Calculated properties

## Li2CeP2 (P-3m1), temperature: 600, doping: 21
DFT-r2SCAN results
electron transport effective mass at 600 K and a carrier density of 10²¹ cm⁻³: 70.42 m_e
Fermi surface complexity factor at an electron concentration of 10²¹ cm⁻³ and 600 K: 0.2
maximum n-type power factor along the best axis at 600 K (τ = 10 fs): 8.5 μW/(cm K²)
hole transport effective mass at 600 K and a carrier density of 10²¹ cm⁻³: 1.86 m_e
N_v*K* at 600 K for a hole density of 10²¹ cm⁻³: 6.8
maximum p-type power factor along the best axis at 600 K (τ = 10 fs): 87.4 μW/(cm K²)